crystal & space group & system & functional & remark & result \\
\hline
Ti4CoCu3 & P4mm & Ag substituting for Cu (next to 2 Co, 6 Cu and 6 Ti), 1 in 12 & r2SCAN meta-GGA & - & density of states N(E) averaged over approximately E$_{F}$ ± 0.4 eV 0.847 states/eV per atom \\
TiCrAlC & P-6m2 & - & rMS-RPBEl & - & density of states N(E) averaged over approximately E$_{F}$ ± 0.4 eV 0.667 states/eV per atom \\
L12 Pt$_{3}$In & - & - & rMS-RPBEl & - & density of states N(E) averaged over approximately E$_{F}$ ± 0.4 eV 0.666 states/eV per atom \\
Ti2Sn3Se10 & C2/m & - & MS1 & - & density of states N(E) averaged over approximately E$_{F}$ ± 0.4 eV 0.339 states/eV per atom \\
Ir3Co & C2/m & Au substituting for Ir (next to 3 Co and 9 Ir), 1 in 27 & r2SCAN meta-GGA & - & density of states N(E) averaged over approximately E$_{F}$ ± 0.4 eV 0.959 states/eV per atom; spin polarization around the Fermi energy -16.35 %; net spin magnetisation per cell 16.86 μ_B; largest local spin magnetic moment μ$_{spin}$ 1.931 μ_B \\
Hf$_{2}$SnSe$_{4}$Te$_{2}$ & P3m1 & Hf-site La (next to 6 Se), 1-in-8 replacement & r2SCAN meta-GGA & - & density of states N(E) averaged over approximately E$_{F}$ ± 0.4 eV 0.232 states/eV per atom \\
SrCaIr2Si2 & P4mm & neutral Sr vacancy, 24-atom cell & r2SCAN meta-GGA & - & density of states N(E) averaged over approximately E$_{F}$ ± 0.4 eV 0.458 states/eV per atom \\
AlB2-type YB2 & P6/mmm & - & TM & - & density of states N(E) averaged over approximately E$_{F}$ ± 0.4 eV 0.336 states/eV per atom \\
Ti$_{4}$MnSe$_{8}$ & R-3m & Se-site Sb (3-fold site), 1-in-16 replacement & DFT (PBEsol) & - & density of states N(E) averaged over approximately E$_{F}$ ± 0.4 eV 0.558 states/eV per atom; spin polarization around the Fermi energy -0.84 %; net spin magnetisation per cell 8.781 μ_B; largest local spin magnetic moment μ$_{spin}$ 4.022 μ_B \\
InAl3N3P & P3m1 & Se substituting for P, 1 in 4 & HSE06 hybrid DFT & - & density of states N(E) averaged over approximately E$_{F}$ ± 0.4 eV 0.051 states/eV per atom \\
Hg4Po3Te & Pm-3m & - & DFT (PBEsol) & - & density of states N(E) averaged over approximately E$_{F}$ ± 0.4 eV 0.531 states/eV per atom; energy relative to the composition-weighted average of HgPo and HgTe in their Fm-3m forms 4.640 meV/atom \\
gamma TiAl & - & Al-site In, 1-in-16 replacement & r2SCAN meta-GGA & - & density of states N(E) averaged over approximately E$_{F}$ ± 0.4 eV 0.797 states/eV per atom \\
GeSi8C & Imm2 & neutral Si vacancy (site 2 of 8), 50-atom cell & DFT (PBEsol) & - & density of states N(E) averaged over approximately E$_{F}$ ± 0.4 eV 0.085 states/eV per atom \\
Nb$_{6}$FeRh & Pm-3 & Rh-site Ag, 1-in-4 replacement & r2SCAN meta-GGA & doubtful: the average over energy may be far from the value at the Fermi level itself, and can even change the other way & density of states N(E) averaged over approximately E$_{F}$ ± 0.4 eV 0.789 states/eV per atom \\
Nb$_{3}$MoN$_{4}$ & P-6m2 & N-site C (next to 6 Nb), x_C = 25% & r2SCAN meta-GGA & - & density of states N(E) averaged over approximately E$_{F}$ ± 0.4 eV 0.328 states/eV per atom \\
Rb$_{2}$FeH$_{4}$ & I4/mmm & - & r2SCAN+rVV10 & - & density of states N(E) averaged over approximately E$_{F}$ ± 0.4 eV 0.508 states/eV per atom; spin polarization around the Fermi energy -94.51 %; largest local spin magnetic moment μ$_{spin}$ 2.104 μ_B \\
MnRhCoGa & F-43m & Mn-site vanadium, 1-in-8 replacement & r2SCAN meta-GGA & doubtful & density of states N(E) averaged over approximately E$_{F}$ ± 0.4 eV 0.470 states/eV per atom; spin polarization around the Fermi energy 14.36 %; net spin magnetisation per cell 32.26 μ_B; largest local spin magnetic moment μ$_{spin}$ 3.549 μ_B \\
Ti$_{6}$FeGe$_{2}$ & P-62m & neutral Fe-on-Ge antisite, 27-atom host supercell & r2SCAN meta-GGA & doubtful: the cell isn't fully relaxed & density of states N(E) averaged over approximately E$_{F}$ ± 0.4 eV 1.026 states/eV per atom; spin polarization around the Fermi energy 2.18 %; net spin magnetisation per cell 3.31 μ_B; largest local spin magnetic moment μ$_{spin}$ 2.814 μ_B \\
La$_{2}$YGaN & P4/mmm & - & r2SCAN meta-GGA & - & density of states N(E) averaged over approximately E$_{F}$ ± 0.4 eV 0.466 states/eV per atom \\
Pt7Cu2 & P-31m & - & DFT (PBEsol) & - & density of states N(E) averaged over approximately E$_{F}$ ± 0.4 eV 1.130 states/eV per atom; shear modulus (VRH average) 87.07 GPa; Hill-averaged Young's modulus 235.2 GPa; c$_{11}$ 420.4 GPa; c$_{12}$ 199.1 GPa; c$_{13}$ 182.0 GPa \\
Hf$_{4}$NbCN$_{4}$ & R3m & - & HSEsol & - & density of states N(E) averaged over approximately E$_{F}$ ± 0.4 eV 0.284 states/eV per atom \\
Fe$_{6}$Al$_{2}$B & P-62m & neutral N at an interstitial site, 27-atom host supercell & vdW-DF2 & - & density of states N(E) averaged over approximately E$_{F}$ ± 0.4 eV 0.816 states/eV per atom; spin polarization around the Fermi energy -30.12 %; net spin magnetisation per cell 33.27 μ_B; largest local spin magnetic moment μ$_{spin}$ 2.121 μ_B \\
Ta$_{2}$Mo$_{2}$S$_{3}$Se$_{5}$ & P3m1 & - & HISS & - & density of states N(E) averaged over approximately E$_{F}$ ± 0.4 eV 0.303 states/eV per atom \\
Sc$_{4}$Si$_{3}$ & I-43d & - & BLYP & - & density of states N(E) averaged over approximately E$_{F}$ ± 0.4 eV 0.534 states/eV per atom \\
S₈Ta₂VW & Imm2, orthorhombic & v_S⁰ (site 2 of 4), 24-atom supercell & r2SCAN+rVV10+SOC & - & density of states N(E) averaged over approximately E$_{F}$ ± 0.4 eV 0.486 states/eV per atom \\
Sc4Au2AgGa & R-3m & neutral Ga-on-Ag antisite, 32-atom cell & r2SCAN meta-GGA & - & density of states N(E) averaged over approximately E$_{F}$ ± 0.4 eV 0.720 states/eV per atom \\
Cr$_{3}$N$_{2}$ & R-3c & neutral C at an interstitial site, 40-atom host supercell & HSE06 hybrid DFT & doubtful: the average over energy may be far from the value at the Fermi level itself, and can even change the other way & density of states N(E) averaged over approximately E$_{F}$ ± 0.4 eV 0.610 states/eV per atom \\
Pt$_{7}$Cu & Fm-3m & Cu-site Hf, 1-in-4 replacement & DFT (PBEsol) & doubtful & density of states N(E) averaged over approximately E$_{F}$ ± 0.4 eV 1.057 states/eV per atom \\
Sr2Cu2SbAs & Imma & - & mBEEF & - & density of states N(E) averaged over approximately E$_{F}$ ± 0.4 eV 0.089 states/eV per atom \\
AlGaPAs & I-4m2 & - & DFT (PBEsol) & - & density of states N(E) averaged over approximately E$_{F}$ ± 0.4 eV 0.445 states/eV per atom; shear modulus (VRH average) 22.84 GPa; Hill-averaged Young's modulus 63.35 GPa; Poisson's ratio (Voigt–Reuss–Hill average) 0.387; polycrystalline longitudinal elastic wave velocity v$_{l}$ 5.056 km/s; speed of sound (shear waves, polycrystal) 2.172 km/s \\
Nb$_{5}$W$_{2}$ & I4/mmm & neutral Nb vacancy (site 1 of 3), 35-atom host supercell & HSE06 hybrid DFT & - & density of states N(E) averaged over approximately E$_{F}$ ± 0.4 eV 0.813 states/eV per atom \\
Ti$_{2}$CuSn & P4/mmm & neutral Ti-on-Sn antisite, 32-atom host supercell & SOGGA11 & - & density of states N(E) averaged over approximately E$_{F}$ ± 0.4 eV 1.122 states/eV per atom \\